WC gives LiCu$_3$TiTe$_4$ [P-43m, cubic] ((111) in-plane biaxial strain of +4.5%, no out-of-plane cell relaxation) an energy relative to the unstrained cell of 27.01 meV/atom and a mean in-plane stress, positive in tension of 3.545 GPa.
DFT-r2SCAN gives RbLiZnF$_6$ [P312, trigonal] (-0.75% uniaxial strain parallel to [0001]) an energy relative to the unstrained cell of 0.081 meV/atom and a uniaxial stress, positive in tension of -0.233 GPa.
PET-OMAD-S+D3(BJ) (machine-learned potential) gives Bi$_3$S$_3$O$_2$ [I4/mmm, tetragonal] (under uniaxial strain of +3% in the [100] direction, other dimensions fixed) an energy relative to the unstrained cell of 7.395 meV/atom and a uniaxial stress, positive in tension of 3.930 GPa.
r2SCAN+D3(BJ) predicts that Zn2SnGeP4 [I-4] (+3.6% shear strain between [100] and [001]) has an energy relative to the unstrained cell of 5.438 meV/atom and a shear stress of 2.315 GPa.
DFT (LDA) gives SrNiAuCd [R3m, rhombohedral] (biaxial ε$_∥$ = +4.5%, (11-20) plane) (remark: doubtful) an energy relative to the unstrained cell of 20.81 meV/atom.
PET-OMat-S (machine-learned potential) gives SrAg$_4$Sb$_2$ [R-3m, rhombohedral] (+2% uniaxial strain parallel to [11-20]) an energy relative to the unstrained cell of 0.967 meV/atom and a uniaxial stress, positive in tension of 0.726 GPa.
DFT-r2SCAN gives SrCaS$_2$ [P4/mmm, tetragonal] (biaxial ε$_∥$ = -1.5%, (001) plane) an energy relative to the unstrained cell of 5.666 meV/atom and a mean in-plane stress, positive in tension of -2.347 GPa.
DFT-r2SCAN predicts that Zn$_5$S$_2$Se$_3$ [Imm2, orthorhombic] (-1.2% uniaxial strain parallel to [010]) has an energy relative to the unstrained cell of 0.863 meV/atom and a uniaxial stress, positive in tension of -1.082 GPa.
DFT (LDA) predicts that Ga$_2$SeS [P3m1, trigonal] (under uniaxial strain of +1.5% in the [1-100] direction, other dimensions fixed) has an energy relative to the unstrained cell of 1.542 meV/atom and a uniaxial stress, positive in tension of 1.596 GPa.
r2SCAN+D3(BJ) predicts that HfSnS$_2$Se$_2$ [P-3m1, trigonal] (biaxial ε$_∥$ = -0.5%, (0001) plane) has an energy relative to the unstrained cell of 0.650 meV/atom and a mean in-plane stress, positive in tension of -0.799 GPa.
PET-MAD-S 1.6 (machine-learned potential) predicts that scheelite calcium tungsten oxide (shear strain of +2.25% between the [110] and [001] directions) has an energy relative to the unstrained cell of 0.683 meV/atom and a shear stress of 0.754 GPa.
WC predicts that hexagonal lanthana (+1.5% uniaxial strain parallel to [1-100]) has an energy relative to the unstrained cell of 1.211 meV/atom and a uniaxial stress, positive in tension of 1.536 GPa.